Computed values

CuLaO₂ (R-3m, rhombohedral), temperature: 300
functional: Boltzmann equation in PET-MAD, on a structure that the potential relaxed and DFT didn't
mean lattice thermal conductivity at 300 K by the Boltzmann equation in a learned potential: 14.74 W/(m K)
lattice thermal conductivity in its best direction at 300 K by the Boltzmann equation in a learned potential: 15.94 W/(m K)
lattice thermal conductivity in its worst direction at 300 K by the Boltzmann equation in a learned potential: 14.14 W/(m K)
ratio of the best direction's lattice thermal conductivity to the worst's at 300 K by the Boltzmann equation in a learned potential: 1.13
mean lattice thermal conductivity with one isotope of each element at 300 K by the Boltzmann equation in a learned potential: 14.79 W/(m K)
mean width of the phonons, as a share of their frequency, at 300 K by the Boltzmann equation in a learned potential: 2.61 %

V₃CrCa₄O₁₂ (P-1, triclinic)
functional: derived from Berry phases for the Born charges (r2SCAN+U)
largest principal Born charge of V: 10.30 e

WRbN₂ (Fd-3m, cubic)
functional: r2SCAN
volume: 20.4 Å³/atom

S₆As₄O₆ (R-3m, rhombohedral)
functional: G0W0 with the Bethe-Salpeter equation (from r2SCAN)
remark: estimated for the indirect exciton, with the direct one at 3.01 eV
computed optical gap by G0W0 and the Bethe-Salpeter equation: 2.92 eV

MoWNi₂Se₄Cl₄ (P-6m2, hexagonal)
functional: r2SCAN+rVV10
remark: the magnetic order is undecided
largest atomic moment: 1.57 μB
magnetisation: 0.19 T
lead of parallel spins over the best other order: 0.0 meV per magnetic atom

HfB₂O₅ (P4/nbm, tetragonal)
functional: harmonic phonons in HSE06 (as a correction to r2SCAN's)
mean phonon frequency by HSE06: 585 cm⁻¹
zero-point energy by HSE06: 108.7 meV per atom
lowest phonon among the waves that double the cell (negative if imaginary) by HSE06: 46 cm⁻¹
highest phonon by HSE06: 1714 cm⁻¹

KNaTaWO6 (R-3m)
functional: r2SCAN
bulk modulus: 219 GPa

Sn3TeS5 (P31m)
functional: r2SCAN+rVV10
density: 4.76 g/cm³
energy above competing phases: 32 meV/atom
cohesive energy: 3.58 eV/atom

ScNb3O6 (R-3)
functional: r2SCAN, with PBEsol+U's ε∞
static dielectric constant: 17.3

Ga₂NbLi (P4/mmm, tetragonal)
functional: PBEsol
formation energy: -0.33 eV/atom

PdSr₂O₃ (Immm, orthorhombic)
functional: HSE06 with spin-orbit coupling where it matters, over all directions
mean electron effective mass: 0.50 m_e

Ti₃B₂N₂ (R-3m, rhombohedral)
functional: linear response in r2SCAN
electron-phonon coupling λ: 0.34

Mo₂W₄O₁₅F₃ (P-3m1, trigonal)
functional: PBEsol
density: 5.97 g/cm³
energy above competing phases: -20 meV/atom
states at Fermi level: 0.16 per eV per atom

SrTa4O8 (Pmm2)
functional: r2SCAN
density: 9.59 g/cm³
energy above competing phases: 22 meV/atom
cohesive energy: 7.27 eV/atom
states at Fermi level: 0.13 per eV per atom

Zr₃O₄ (Pmm2, orthorhombic)
functional: r2SCAN
formation energy: -3.21 eV/atom

Zn2GeCl3F3 (Pna21)
functional: HSE06
volume: 24.8 Å³/atom

TiGe₂O₆ (Cmmm, orthorhombic)
functional: r2SCAN
net magnetic moment: 0.00 μB/atom

WTe9O30 (R-3)
functional: HSE06
computed band gap: 2.94 eV

YAlSi (P-6m2), (11-20) surface
functional: r2SCAN
surface energy: 1.14 J/m2

AuBaF (P4/nmm, tetragonal), (111) face
functional: r2SCAN
surface energy: 0.46 J/m2

WHfK₂O₆ (Fm-3m, cubic)
functional: r2SCAN+rVV10
formation energy: -2.84 eV/atom

Al₄Sc₂C₃O₃ (P-6m2, hexagonal)
functional: HSE06 with spin-orbit coupling where it matters, at 300 K
density-of-states mass of the electrons in HSE06: 1.54 mₑ

Hf₂GaInN₂Cl₂ (P-3, trigonal)
functional: r2SCAN+rVV10
net magnetic moment: 0.00 μB/atom

SnPa₂Th₂N₄Te (P4/mmm, tetragonal)
functional: r2SCAN
formation energy: -1.79 eV/atom

TaBeN₂ (P6₃mc, hexagonal), (0001) face
functional: r2SCAN
surface energy: 1.60 J/m2

Hf4C3F2 (P-3m1)
functional: r2SCAN+D4, with independent particles
film's extinction coefficient k at 248 nm: 1.36
film's refractive index n at 248 nm: 2.35

RhRbTe₂ (R-3m, rhombohedral), carriers: electrons
functional: full matrix elements in PBEsol, on HSE06's bands
electron mobility from full matrix elements: 1000 cm²/(V s)

RuPS (P2₁/c, monoclinic)
functional: HSE06, on the structure from r2SCAN+rVV10
electronic permittivity in HSE06: 12.69

In₄S₃ (Pnnm, orthorhombic)
functional: r2SCAN+rVV10
density: 5.20 g/cm³
energy above competing phases: 21 meV/atom
cohesive energy: 3.42 eV/atom

Hf4InGaC2 (R3m)
functional: r2SCAN
volume: 16.9 Å³/atom

tin sesquisulfide (R-3m, rhombohedral)
functional: r2SCAN+rVV10
net magnetic moment: 0.00 μB/atom

Sr3Cr2Si3O12 (Ia-3d)
functional: r2SCAN+U
density: 4.58 g/cm³
energy above competing phases: 42 meV/atom